Cu2CdSiSSe3 in #8 by TPSS (remark: doubtful: it includes the strain energy of another functional's geometry) → formation enthalpy -0.36 eV atom⁻¹